Computed values

clean Cu(111), surface Cu atom (bonded to 9 Cu, and to I and In of the adsorbate; level with the adsorbate-free surface's top heavy atom) beside reacted InI3 (split into In (on Cu) and 3 × I (on Cu)), areal coverage of 1.14 per square nanometer by PBEsol ΔSCF on r²SCAN+rVV10 geometries (remark: its lab check passed, but had no case like this; other products may be lower) → Cu 2p3/2 core-level binding energy relative to EF (calibrated against one experimental peak) 932.81 eV, binding energy offset of the copper 2p3/2 photoemission peak from the substrate's own peak 0.00 eV